Computed values

Ba2UZnO6 [Fm-3m] by PBEsol+SOC -> V/N 15 Å³/atom
Ru2FeAl [Fm-3m] by DFT (PBEsol) (remark: not the ground state) -> Poisson's ratio νH in the Hill approximation 0.277, aggregate compressional wave velocity VP 6.638 km s⁻¹, polycrystalline transverse sound velocity 3.689 km s⁻¹, Debye temperature from elastic wave velocities 522.6 K
W6IrRh [Pm-3] by DFT (PBEsol) -> min. optical phonon freq. at Γ (imag. as negative) 85.30 cm^-1
YTiF6 [Fm-3m] by DFT (PBEsol) -> density of electronic states g(E) within roughly 0.2 eV on either side of the Fermi level 0.881 states/eV per atom, spin polarisation in the vicinity of the Fermi level 100 %, largest atomic spin magnetic moment 0.877 μB